{"compound": "Sr3Fe2Ge3O12", "space_group": "No. 230", "method": "r2SCAN+U", "elastic constant (C11) [GPa]": 245, "elastic constant (C12) [GPa]": 81.7, "elastic constant (C44) [GPa]": 66.0}
{"compound": "TiVIr6", "space_group": "P4/mmm", "method": "r²SCAN", "shear modulus [GPa]": 214, "Young's modulus [GPa]": 529, "Poisson ratio": 0.24, "density [g/cm³]": 18.5, "hydrostatic bulk modulus [GPa]": 335, "universal anisotropy index": 0.44}
{"compound": "Sr2RhSb2", "space_group": "No. 12", "method": "r2SCAN+rVV10", "colour CIELAB (L*)": 65, "colour CIELAB (a*)": 0.00, "colour CIELAB (b*)": 1, "colour CIELAB (C*)": 1}
{"compound": "BaAuSn2", "space_group": "No. 15", "method": "r²SCAN", "states at the Fermi level [per eV per atom]": 0.36}
{"compound": "Rb3MnF7", "space_group": "No. 127", "method": "r2SCAN+U", "hole mass (in the ab plane) [m_e]": 4.2, "hole mass (along c) [m_e]": 12}
{"compound": "Ca3Br5Cl", "space_group": "Cmmm", "method": "r2SCAN with spin–orbit coupling", "valence spin splitting [meV]": 0.00, "valence spin splitting coefficient α [eV Å]": 0.00, "conduction spin splitting [meV]": 0.00, "conduction spin splitting coefficient α [eV Å]": 0.00}
{"compound": "LaRhZnGe2", "space_group": "No. 119", "method": "r²SCAN", "absorption of a small sphere in water (400 to 700 nm) [μm²/μm³]": 17, "absorption of a small sphere in water (700 to 1350 nm) [μm²/μm³]": 6.1}
{"compound": "PbCd2HfO6", "space_group": "No. 146", "method": "r²SCAN", "mean Bader charge (Pb) [e]": 2.17, "mean Bader charge (Cd) [e]": 1.31, "mean Bader charge (Hf) [e]": 2.72, "mean Bader charge (O) [e]": -1.25}